DFT results

| crystal | space group | functional | result |
|---|---|---|---|
| Ca2Ag3In2 | C2/m | r2SCAN | avg. Bader vol. (Ca) 15.5 Å^3; avg. Bader vol. (Ag) 25.9 Å^3; avg. Bader vol. (In) 29.9 Å^3 |
| EuCo2P2 | I4/mmm | r2SCAN | avg. Bader vol. (Eu) 18.2 Å^3; avg. Bader vol. (Co) 11.3 Å^3; avg. Bader vol. (P) 18.1 Å^3 |
| TbOs2 | P6_3/mmc | r2SCAN | avg. Bader vol. (Tb) 15.0 Å^3; avg. Bader vol. (Os) 19.3 Å^3 |
| Y6ZnSe3S2 | C2/m | r2SCAN | avg. Bader vol. (Y) 16.1 Å^3; avg. Bader vol. (Zn) 32.0 Å^3; avg. Bader vol. (Se) 31.7 Å^3; avg. Bader vol. (S) 28.0 Å^3 |